{"formula": "Ga3AlSb2As2", "sg": "P-4m2", "xc": "SevenNet-l3i5 (machine-learned potential)", "bulk elastic modulus [GPa]": 52}
{"formula": "HgZnSSe", "sg": "#25", "case": "lattice parameters set to CdZnSSe values", "xc": "PBE", "bulk elastic modulus [GPa]": 58}
{"formula": "Zn₅Ga₃", "sg": "#166", "xc": "PET-OMAD-S (machine-learned potential)", "bulk elastic modulus [GPa]": 72}
{"formula": "PtTe2", "sg": "P-3m1", "xc": "PBE+D3(BJ)", "bulk elastic modulus [GPa]": 74}
{"formula": "Ga2PSb", "sg": "P-4m2", "xc": "PET-OMat-S (machine-learned potential)", "bulk elastic modulus [GPa]": 56}
{"formula": "Pb₂HfTiO₆", "sg": "#38", "xc": "SevenNet-l3i5 (machine-learned potential)", "bulk elastic modulus [GPa]": 113}
{"formula": "AuIn2Sb2", "sg": "C2/c", "xc": "PET-OMat-S (machine-learned potential)", "bulk elastic modulus [GPa]": 58}
{"formula": "HfMoCo₄", "sg": "#216", "xc": "PET-OMat-S (machine-learned potential)", "bulk elastic modulus [GPa]": 180}
{"formula": "L21 MnCo₂Ga", "xc": "PET-OMat-S (machine-learned potential)", "bulk elastic modulus [GPa]": 198}
{"formula": "beta-InSe", "experiment": "InSe (γ, R3m): bulk modulus = 24 GPa (single crystal, single-crystal XRD)", "xc": "PET-OMat-S+D3(BJ) (machine-learned potential)", "bulk elastic modulus [GPa]": 28}
{"formula": "ScGa₅Al₂O₁₂", "sg": "#146", "xc": "MACE-MPA-0 (machine-learned potential)", "bulk elastic modulus [GPa]": 201}
{"formula": "CdI2-type MgCl₂", "xc": "rVV10", "bulk elastic modulus [GPa]": 25}
{"formula": "MoRhCo2", "sg": "P3m1", "xc": "SevenNet-0 (machine-learned potential)", "bulk elastic modulus [GPa]": 181}
{"formula": "Hf₃WO₈", "sg": "#38", "xc": "PET-OMat-S (machine-learned potential)", "bulk elastic modulus [GPa]": 179}
{"formula": "MgCdZn₂O₄", "sg": "#6", "xc": "SevenNet-l3i5 (machine-learned potential)", "bulk elastic modulus [GPa]": 114}
{"formula": "rock-salt VC", "sg": "Fm-3m", "xc": "AM05", "bulk elastic modulus [GPa]": 331}
{"formula": "ZrWSe3Te", "sg": "P3m1", "xc": "PBE+D3(BJ)", "bulk elastic modulus [GPa]": 43}
{"formula": "MgHgS₂", "sg": "#160", "xc": "PBEsol", "bulk elastic modulus [GPa]": 58}
{"formula": "LuIn₂AlO₆", "sg": "#146", "xc": "PBEsol", "bulk elastic modulus [GPa]": 170}
{"formula": "TiTaGe₂Si₂", "sg": "#22", "xc": "MACE-MPA-0 (machine-learned potential)", "bulk elastic modulus [GPa]": 182}
{"formula": "HfTa₃O₈", "sg": "#12", "xc": "SevenNet-l3i5 (machine-learned potential)", "bulk elastic modulus [GPa]": 239}
{"formula": "Zr2CS2", "sg": "I4/mmm", "xc": "PBE+D3(BJ)", "bulk elastic modulus [GPa]": 61}
{"formula": "chalcopyrite ZnSnAs₂", "xc": "SevenNet-l3i5 (machine-learned potential)", "bulk elastic modulus [GPa]": 50}
{"formula": "inverse perovskite Yb₃SnO", "xc": "MACE-MPA-0 (machine-learned potential)", "bulk elastic modulus [GPa]": 69}